Simulation summary

With scalar-relativistic CCSD(T), we obtain for an isolated pair of neutral Ru and Rh atoms (lowest electronic state found, relative to the separate atoms) (remark: not checked against measurements) an interaction energy at a separation of 0.9 Å of 317.5 eV, an interaction energy at a separation of 1 Å of 188.4 eV, an interaction energy at a separation of 1.1 Å of 112.3 eV, an interaction energy at a separation of 1.2 Å of 66.42 eV, an interaction energy at a separation of 1.3 Å of 38.47 eV and an interaction energy at a separation of 1.4 Å of 21.51 eV.

With scalar-relativistic CCSD(T), we obtain for an isolated He⁰–Be⁰ atom pair (lowest electronic state found, relative to the separate atoms) (remark: not checked against measurements) an interaction energy at a separation of 0.25 Å of 181.8 eV, an interaction energy at a separation of 0.3 Å of 132.1 eV, an interaction energy at a separation of 0.35 Å of 97.93 eV, an interaction energy at a separation of 0.4 Å of 73.46 eV, an interaction energy at a separation of 0.45 Å of 55.52 eV and an interaction energy at a separation of 0.5 Å of 42.23 eV.

With scalar-relativistic CCSD(T), we obtain for an isolated Ar⁰–Fe⁰ atom pair (lowest electronic state found, relative to the separate atoms) (remark: not checked against measurements) an interaction energy at a separation of 1.1 Å of 46.24 eV, an interaction energy at a separation of 1.2 Å of 31.31 eV, an interaction energy at a separation of 1.3 Å of 21.21 eV, an interaction energy at a separation of 1.4 Å of 14.50 eV, an interaction energy at a separation of 1.6 Å of 7.022 eV and an interaction energy at a separation of 1.8 Å of 3.462 eV.

Calculations on an isolated Ga⁰–Se⁰ atom pair (lowest electronic state found, relative to the separate atoms) with scalar-relativistic LDA (remark: not checked against measurements) yield an interaction energy at a separation of 1.2 Å of 40.43 eV, an interaction energy at a separation of 1.3 Å of 24.44 eV, an interaction energy at a separation of 1.4 Å of 13.94 eV, an interaction energy at a separation of 1.5 Å of 7.005 eV, an interaction energy at a separation of 1.6 Å of 2.459 eV and an interaction energy at a separation of 1.8 Å of -2.285 eV.

Calculations on an isolated Ar⁰–In⁰ atom pair (lowest electronic state found, relative to the separate atoms) with scalar-relativistic ωB97M-V (remark: not checked against measurements) yield an interaction energy at a separation of 1.2 Å of 67.03 eV, an interaction energy at a separation of 1.3 Å of 46.64 eV, an interaction energy at a separation of 1.4 Å of 32.47 eV, an interaction energy at a separation of 1.5 Å of 22.60 eV, an interaction energy at a separation of 1.6 Å of 15.76 eV and an interaction energy at a separation of 1.8 Å of 7.752 eV.

With scalar-relativistic CCSD(T), we obtain for an isolated pair of neutral Cu and Cd atoms (lowest electronic state found, relative to the separate atoms) (remark: not checked against measurements) an interaction energy at a separation of 1.4 Å of 25.69 eV, an interaction energy at a separation of 1.5 Å of 16.21 eV, an interaction energy at a separation of 1.6 Å of 10.12 eV, an interaction energy at a separation of 1.8 Å of 3.654 eV, an interaction energy at a separation of 2 Å of 0.976 eV and an interaction energy at a separation of 2.2 Å of -0.071 eV.

With scalar-relativistic PBE0, we obtain for an isolated Zn⁰–Ga⁰ atom pair (lowest electronic state found, relative to the separate atoms) (remark: not checked against measurements) an interaction energy at a separation of 1.2 Å of 39.35 eV, an interaction energy at a separation of 1.3 Å of 25.41 eV, an interaction energy at a separation of 1.4 Å of 16.72 eV, an interaction energy at a separation of 1.5 Å of 11.03 eV, an interaction energy at a separation of 1.6 Å of 7.196 eV and an interaction energy at a separation of 1.8 Å of 2.913 eV.

Calculations on an isolated H⁰–Zr⁰ atom pair (lowest electronic state found, relative to the separate atoms) with scalar-relativistic MP2 (remark: not checked against measurements) yield an interaction energy at a separation of 1.2 Å of 1.967 eV, an interaction energy at a separation of 1.3 Å of 0.295 eV, an interaction energy at a separation of 1.4 Å of -0.894 eV and an interaction energy at a separation of 1.5 Å of -1.599 eV.

With scalar-relativistic ωB97M-V, we obtain for an isolated pair of neutral Y and Rh atoms (lowest electronic state found, relative to the separate atoms) (remark: not checked against measurements) an interaction energy at a separation of 0.3 Å of 10483.4 eV, an interaction energy at a separation of 0.35 Å of 7125.0 eV, an interaction energy at a separation of 0.4 Å of 5057.1 eV, an interaction energy at a separation of 0.45 Å of 3548.3 eV, an interaction energy at a separation of 0.5 Å of 2555.0 eV and an interaction energy at a separation of 0.6 Å of 1438.6 eV.

With scalar-relativistic PBE0, we obtain for an isolated Te⁰–W⁰ atom pair (lowest electronic state found, relative to the separate atoms) (remark: not checked against measurements) an interaction energy at a separation of 0.9 Å of 469.3 eV and an interaction energy at a separation of 1 Å of 299.6 eV.

Calculations on an isolated pair of neutral Se and Mo atoms (lowest electronic state found, relative to the separate atoms) with scalar-relativistic PBE0 (remark: not checked against measurements) yield an interaction energy at a separation of 1.3 Å of 45.63 eV, an interaction energy at a separation of 1.4 Å of 28.45 eV, an interaction energy at a separation of 1.5 Å of 16.86 eV, an interaction energy at a separation of 1.6 Å of 9.300 eV, an interaction energy at a separation of 1.8 Å of 1.261 eV and an interaction energy at a separation of 2 Å of -2.055 eV.

With scalar-relativistic CCSD(T), we obtain for an isolated Ti⁰–Xe⁰ atom pair (lowest electronic state found, relative to the separate atoms) (remark: not checked against measurements; less sure, as one determinant describes the pair poorly) an interaction energy at a separation of 2 Å of 5.487 eV.

Calculations on an isolated Ge⁰–Os⁰ atom pair (lowest electronic state found, relative to the separate atoms) with scalar-relativistic MP2 (remark: not checked against measurements; lacks spin-orbit coupling, which matters here) yield an interaction energy at a separation of 1.8 Å of -0.854 eV and an interaction energy at a separation of 2 Å of -3.546 eV.

Calculations on an isolated Ag⁰–Tl⁰ atom pair (lowest electronic state found, relative to the separate atoms) with scalar-relativistic ωB97M-V (remark: not checked against measurements; lacks spin-orbit coupling, which matters here) yield an interaction energy at a separation of 1.2 Å of 137.2 eV, an interaction energy at a separation of 1.3 Å of 90.53 eV, an interaction energy at a separation of 1.4 Å of 59.47 eV, an interaction energy at a separation of 1.5 Å of 38.58 eV, an interaction energy at a separation of 1.6 Å of 24.90 eV and an interaction energy at a separation of 1.8 Å of 9.549 eV.

With scalar-relativistic CCSD(T), we obtain for an isolated P⁰–Xe⁰ atom pair (lowest electronic state found, relative to the separate atoms) (remark: not checked against measurements) an interaction energy at a separation of 0.5 Å of 1491.6 eV, an interaction energy at a separation of 0.6 Å of 894.5 eV, an interaction energy at a separation of 0.7 Å of 544.6 eV, an interaction energy at a separation of 0.8 Å of 344.1 eV, an interaction energy at a separation of 0.9 Å of 229.0 eV and an interaction energy at a separation of 1 Å of 158.2 eV.

Calculations on an isolated pair of neutral Ta and Bi atoms (lowest electronic state found, relative to the separate atoms) with scalar-relativistic PBE0 (remark: not checked against measurements) yield an interaction energy at a separation of 1 Å of 352.5 eV and an interaction energy at a separation of 1.1 Å of 227.9 eV.

With scalar-relativistic PBE0, we obtain for an isolated Be⁰–F⁰ atom pair (lowest electronic state found, relative to the separate atoms) (remark: not checked against measurements) an interaction energy at a separation of 0.25 Å of 568.6 eV, an interaction energy at a separation of 0.3 Å of 381.7 eV, an interaction energy at a separation of 0.35 Å of 270.6 eV, an interaction energy at a separation of 0.4 Å of 201.5 eV, an interaction energy at a separation of 0.45 Å of 156.3 eV and an interaction energy at a separation of 0.5 Å of 121.5 eV.

Calculations on an isolated B⁰–Hg⁰ atom pair (lowest electronic state found, relative to the separate atoms) with scalar-relativistic CCSD(T) (remark: not checked against measurements) yield an interaction energy at a separation of 0.5 Å of 657.9 eV, an interaction energy at a separation of 0.6 Å of 380.8 eV, an interaction energy at a separation of 0.7 Å of 224.2 eV, an interaction energy at a separation of 0.8 Å of 133.8 eV, an interaction energy at a separation of 0.9 Å of 81.81 eV and an interaction energy at a separation of 1 Å of 51.29 eV.

With scalar-relativistic PBE0, we obtain for an isolated pair of neutral Zn and Sn atoms (lowest electronic state found, relative to the separate atoms) (remark: not checked against measurements) an interaction energy at a separation of 0.7 Å of 695.6 eV, an interaction energy at a separation of 0.8 Å of 428.8 eV, an interaction energy at a separation of 0.9 Å of 271.0 eV, an interaction energy at a separation of 1 Å of 169.3 eV, an interaction energy at a separation of 1.1 Å of 105.6 eV and an interaction energy at a separation of 1.2 Å of 66.76 eV.

Calculations on an isolated pair of neutral Ge and Ba atoms (lowest electronic state found, relative to the separate atoms) with scalar-relativistic ωB97M-V (remark: not checked against measurements) yield an interaction energy at a separation of 0.3 Å of 10435.9 eV, an interaction energy at a separation of 0.35 Å of 7077.8 eV, an interaction energy at a separation of 0.4 Å of 4917.6 eV, an interaction energy at a separation of 0.45 Å of 3455.0 eV, an interaction energy at a separation of 0.5 Å of 2508.6 eV and an interaction energy at a separation of 0.6 Å of 1420.5 eV.

With scalar-relativistic LDA, we obtain for an isolated As⁰–Ru⁰ atom pair (lowest electronic state found, relative to the separate atoms) (remark: not checked against measurements) an interaction energy at a separation of 0.3 Å of 9055.4 eV, an interaction energy at a separation of 0.35 Å of 6039.3 eV, an interaction energy at a separation of 0.4 Å of 4204.1 eV, an interaction energy at a separation of 0.45 Å of 3044.5 eV, an interaction energy at a separation of 0.5 Å of 2185.1 eV and an interaction energy at a separation of 0.6 Å of 1153.2 eV.

Calculations on an isolated pair of neutral Cr and Fe atoms (lowest electronic state found, relative to the separate atoms) with scalar-relativistic MP2 (remark: not checked against measurements; far from CCSD(T), as second order isn't enough) yield an interaction energy at a separation of 1 Å of 46.90 eV.

Calculations on an isolated Al⁰–In⁰ atom pair (lowest electronic state found, relative to the separate atoms) with scalar-relativistic r2SCAN (remark: not checked against measurements) yield an interaction energy at a separation of 0.2 Å of 11310.9 eV, an interaction energy at a separation of 0.25 Å of 6958.2 eV, an interaction energy at a separation of 0.3 Å of 4614.2 eV, an interaction energy at a separation of 0.35 Å of 3216.8 eV, an interaction energy at a separation of 0.4 Å of 2276.1 eV and an interaction energy at a separation of 0.45 Å of 1634.2 eV.

Calculations on an isolated Rb⁰–Zr⁰ atom pair (lowest electronic state found, relative to the separate atoms) with scalar-relativistic ωB97M-V (remark: not checked against measurements) yield an interaction energy at a separation of 0.7 Å of 733.9 eV, an interaction energy at a separation of 0.8 Å of 465.4 eV, an interaction energy at a separation of 0.9 Å of 305.1 eV, an interaction energy at a separation of 1 Å of 203.3 eV, an interaction energy at a separation of 1.1 Å of 137.6 eV and an interaction energy at a separation of 1.2 Å of 93.58 eV.

With scalar-relativistic Hartree-Fock, we obtain for an isolated pair of neutral Sr and Sn atoms (lowest electronic state found, relative to the separate atoms) (remark: not checked against measurements) an interaction energy at a separation of 0.3 Å of 11172.6 eV, an interaction energy at a separation of 0.35 Å of 7667.1 eV, an interaction energy at a separation of 0.4 Å of 5335.8 eV, an interaction energy at a separation of 0.45 Å of 3781.0 eV, an interaction energy at a separation of 0.5 Å of 2771.9 eV and an interaction energy at a separation of 0.6 Å of 1603.7 eV.

Calculations on an isolated Ni⁰–Hg⁰ atom pair (lowest electronic state found, relative to the separate atoms) with scalar-relativistic ωB97M-V (remark: not checked against measurements) yield an interaction energy at a separation of 2.4 Å of -0.192 eV.

Calculations on an isolated Fe⁰–Sr⁰ atom pair (lowest electronic state found, relative to the separate atoms) with scalar-relativistic r2SCAN (remark: not checked against measurements) yield an interaction energy at a separation of 0.25 Å of 10125.6 eV, an interaction energy at a separation of 0.3 Å of 6715.2 eV, an interaction energy at a separation of 0.35 Å of 4452.2 eV, an interaction energy at a separation of 0.4 Å of 3068.9 eV, an interaction energy at a separation of 0.45 Å of 2202.0 eV and an interaction energy at a separation of 0.5 Å of 1614.2 eV.

Calculations on an isolated S⁰–Co⁰ atom pair (lowest electronic state found, relative to the separate atoms) with scalar-relativistic ωB97M-V (remark: not checked against measurements) yield an interaction energy at a separation of 1.1 Å of 33.36 eV, an interaction energy at a separation of 1.2 Å of 20.37 eV, an interaction energy at a separation of 1.3 Å of 11.81 eV, an interaction energy at a separation of 1.4 Å of 5.788 eV, an interaction energy at a separation of 1.5 Å of 1.875 eV and an interaction energy at a separation of 1.6 Å of -0.585 eV.

Calculations on an isolated C⁰–Ni⁰ atom pair (lowest electronic state found, relative to the separate atoms) with scalar-relativistic MP2 (remark: not checked against measurements) yield an interaction energy at a separation of 0.8 Å of 49.87 eV and an interaction energy at a separation of 0.9 Å of 26.49 eV.

Calculations on an isolated pair of neutral Cs and Bi atoms (lowest electronic state found, relative to the separate atoms) with scalar-relativistic Hartree-Fock (remark: not checked against measurements) yield an interaction energy at a separation of 0.9 Å of 644.0 eV, an interaction energy at a separation of 1 Å of 416.1 eV and an interaction energy at a separation of 1.1 Å of 274.5 eV.

With scalar-relativistic PBE0, we obtain for an isolated pair of neutral O and Sr atoms (lowest electronic state found, relative to the separate atoms) (remark: not checked against measurements) an interaction energy at a separation of 0.45 Å of 867.7 eV, an interaction energy at a separation of 0.5 Å of 646.2 eV, an interaction energy at a separation of 0.6 Å of 376.5 eV, an interaction energy at a separation of 0.7 Å of 221.0 eV, an interaction energy at a separation of 0.8 Å of 127.8 eV and an interaction energy at a separation of 0.9 Å of 73.42 eV.

Calculations on an isolated Ti⁰–V⁰ atom pair (lowest electronic state found, relative to the separate atoms) with scalar-relativistic ωB97M-V (remark: not checked against measurements) yield an interaction energy at a separation of 1.1 Å of 34.14 eV, an interaction energy at a separation of 1.2 Å of 19.30 eV, an interaction energy at a separation of 1.3 Å of 10.23 eV, an interaction energy at a separation of 1.4 Å of 4.725 eV, an interaction energy at a separation of 1.5 Å of 1.694 eV and an interaction energy at a separation of 1.6 Å of 0.264 eV.